DFT results

When LaFCl2 (space group R3m) (+0.5% uniaxial strain along [1-100]) is calculated with PET-MAD-S 1.6+D3(BJ) (machine-learned potential), the energy relative to the unstrained cell is 0.139 meV/atom and the uniaxial stress, positive in tension is 0.395 GPa.

We ran DFT (r2SCAN) on RuGa2 (space group Fddd, orthorhombic) (+0.5% (001) biaxial strain) and found that its energy relative to the unstrained cell is 0.563 meV/atom and its mean in-plane stress, positive in tension is 1.498 GPa.

When AgInSeTe (space group R3m) (+1.2% biaxial strain in the (0001) plane) is calculated with MACE-MPA-0 (machine-learned potential), the energy relative to the unstrained cell is 2.033 meV/atom and the mean in-plane stress, positive in tension is 0.849 GPa.

When TiVCSi (space group P-3m1, trigonal) (uniaxial strain ε = -1.6% along [0001]) is calculated with PET-OMAD-S (machine-learned potential), the energy relative to the unstrained cell is 2.606 meV/atom and the uniaxial stress, positive in tension is -4.347 GPa.